Calculated properties

ordered SrTe0.75Se0.25 (space group Pm-3m); LDA (VWN) (remark: doubtful: it includes the strain energy of another functional's geometry); SrSe–SrTe mixing energy (Fm-3m endmembers as reference): 29.51 meV per atom
ordered SrTe0.5Se0.5 (space group P4/mmm); r²SCAN+D3(BJ) (remark: doubtful: it includes the strain energy of another functional's geometry); SrSe–SrTe mixing energy (Fm-3m endmembers as reference): 43.32 meV per atom